Computed values

r²SCAN+rVV10 run on hexagonal TaB2 (10-11)/rhombohedral CdCl2 (0001) stack finished: smallest cross-interface atomic separation = 3.21 angstrom, interfacial dipole energy = 0.331 eV
r²SCAN+rVV10 run on trigonal MgI2 (0001)/cubic Ge (111) stack finished: smallest cross-interface atomic separation = 3.78 angstrom
r²SCAN+rVV10 run on cubic TmAu (100)/rhombohedral ZnSnO3 (11-20) stack finished: smallest cross-interface atomic separation = 2.09 angstrom, interfacial dipole energy = -1.24 eV
r²SCAN+rVV10 run on P63/mmc AuSn(10-10) on Pnma SrZrO3(010) finished: smallest cross-interface atomic separation = 2.17 angstrom, interfacial dipole energy = 1.38 eV
r²SCAN+rVV10 run on Pm-3m TiRu(100) on P63mc AlN(10-10), fit 2 finished: smallest cross-interface atomic separation = 2.12 angstrom, interfacial dipole energy = -0.389 eV
r²SCAN+rVV10 run on TiSi2 (021) [Cmcm]/cubic SiGe (110) stack finished: smallest cross-interface atomic separation = 2.30 angstrom, interfacial dipole energy = 0.246 eV
r²SCAN+rVV10 run on orthorhombic CaTiO3 (010)/rhombohedral LaAlO3 (01-12) stack, lattice match 3 finished: smallest cross-interface atomic separation = 1.80 angstrom
r²SCAN+rVV10 run on cubic Au (100)/triclinic In4Sn3O12 (001) stack finished: smallest cross-interface atomic separation = 2.23 angstrom, interfacial dipole energy = -0.513 eV